B3LYP gives ordered In$_{0.5}$Ga$_{0.25}$Sc$_{0.25}$N (space group P3m1) a calculated lowest direct band-gap energy E$_{dir}$ of 2.408 eV. DFT-PBEsol gives wurtzite BP (space group P63mc) a density ρ of 3.004 g cm⁻³, an avg. NN distance r$_{NN}$ of 1.952 Å, an a-axis lattice constant of 3.180 Å, a cell length c of 5.275 Å and a closest interatomic contact involving boron of 1.952 Å. In the lab, BP (cubic, F-43m) shows a density of 2.97 g/cm³ (theoretical density). DFT-PBE gives CoNiTe$_{2}$ (space group P$\bar{3}$m1) a volume per atom of 18.1 Å³ per atom. DFT (LDA) gives InScZnO$_{4}$ (space group R3m) (on the lattice of InGaZnO4) an avg. NN distance r$_{NN}$ of 1.960 Å and an average Sc-site bond length (5 nearest neighbors) of 1.959 Å.